With BEEF-vdW, we obtain for orthorhombic Mg₄Hf₂Zr₂Cu₃AgIn₄ [#35] (remark: doubtful: it includes the strain energy of another functional's geometry) a ΔH_mix relative to Mg₄Hf₄Cu₃AgIn₄ (P4̄3m) and Mg₄Zr₄Cu₃AgIn₄ (P4̄3m) of -1.54 meV/atom.